DFT results

Within HSE06 hybrid DFT, the vacancy–P complex (Va_Se–P_Se) in 2H-WSe2 (2H, measured lattice constants, charge state -1, point group C1) is found to have a mean separation of the defect's phosphorus atom from 3 neighbouring tungsten atoms of 2.430 angstrom.